According to hybrid DFT (HSE06), a (110) slab of Zr3NbPd2 (P4/mmm) (9.5 Å thick film) has a work function of 3.9 eV.
According to HSE12s, a (001) slab of Ra2PdO3 (Immm) (20.2 Å thick film) has a computed smallest direct gap of 2.430 eV.
At the PET-OMat-S (machine-learned potential) level, Pt_{Co} in Nb2CoSi2 (C2/m) (1/6 substitution) shows a substitution energy of 0.2 eV.
According to DFT (PBEsol), a (100) slab of MnPt2Cu6 (C2/m) (21.0 Å thick film) (remark: not the ground state) has a surface energy of 2.0 J/m2.
At the hybrid DFT (HSE06) level, a (100) slab of HfZrNb2Sn2 (I4mm) (6.0 Å thick film) shows a work function of 4.2 eV.
At the DFT (r2SCAN) level, MgAgAs-type ErPtSb shows a net magnetic moment of 1.0 μB/atom.
At the r²SCAN+SOC level, a (11-20) slab of WTi2VC4 (R3m) (7.5 Å thick film) shows a density of states within about 0.2 eV of the Fermi level of 0.373 states/eV per atom.
At the DFT (LDA) level, a (010) slab of NbPtSi (Pnma) (3.8 Å thick film) shows a work function of 4.6 eV.
According to DFT (PBEsol), La5GaSe4 (I4/m) has a lattice constant a of 9.599 Å, a lattice constant c of 6.040 Å, a density of 6.445 g/cm³, a mean distance to the nearest neighbour of 3.020 Å and a mean distance from La to its 6 nearest neighbours of 3.030 Å.
At the hybrid DFT (HSE06) level, a (100) slab of perovskite YRuO3 (5.8 Å thick film) shows an ionization energy of 5.2 eV.
According to DFT (PBEsol), a (110) slab of HfTi3Cu2 (P4mm) (8.4 Å thick film) has a density of states within about 0.2 eV of the Fermi level of 1.371 states/eV per atom.
At the optB88-vdW level, Ge_{Mo} in alpha-MoO3 (Pnma) (with 25% germanium) shows a net spin moment of the cell of 2 μB and a largest spin moment on one atom of 0.948 μB.
According to PET-MAD-S 1.6 (machine-learned potential), a (11-20) slab of In2AlNAs2 (P3m1) (3.9 Å thick film) has a surface energy of 0.5 J/m2.
At the r²SCAN+SOC level, Ca2Pd2Bi (C2/c) shows a formation energy of -0.8 eV/atom.
At the vdW-DF2 level, a (0001) slab of ScFe6Ge4 (R-3m) (6.5 Å thick film) (remark: not the ground state) shows a net magnetic moment of 1.1 μB/atom.
According to PBEsol+DMFT, a (001) slab of Fe3Pt2Pd (P2/m) (19.6 Å thick film) has a largest lasting moment of a d shell in the paramagnet of 2.850 μB and a largest instantaneous moment of a d shell of 2.981 μB.
At the optB88-vdW level, RuIr (P-3m1) (remark: doubtful: it includes the strain energy of another functional's geometry) shows a formation energy of 0.0 eV/atom.
At the DFT (r2SCAN) level, neutral Va_{V} in TiVSi4 (C2/m) (vs. pure elements, 36 atoms/cell) shows a formation energy of 1.5 eV.
According to N12, the (100) surface of Y2Co2Zn (Immm) (8.1 Å film) has a density of states within about 0.2 eV of the Fermi level of 0.910 states/eV per atom.
According to r²SCAN+D3(BJ), neutral Va_{Ga} (site 4 of 4) in InGa2AlSe4 (P3m1) (supercell of 48 atoms) has a computed widest gap near the Fermi level of 0.847 eV and a computed gap between filled and empty levels of 0.000 eV.
At the HSEsol level, Fe_{Ru} (site 1 of 2) in Ba4Ru3O10 (Cmce) (1/6 substitution) shows a net spin moment of the cell of 10 μB and a largest spin moment on one atom of 1.502 μB.
At the SOGGA level, a (001) slab of PtAg8 (I4/mmm) (6.0 Å thick film) shows a work function of 4.5 eV.
According to DFT (r2SCAN), Cd_{Fe} in cubic BaFeO3 (1/7 substitution) has a density of states within about 0.4 eV of the Fermi level of 0.099 states/eV per atom, a spin polarisation near the Fermi level of 88.62 % and a net spin moment of the cell of 22 μB.
At the DFT (r2SCAN) level, LiTiIrSn (F-43m) shows a median energy of the optical transitions of 3.405 eV.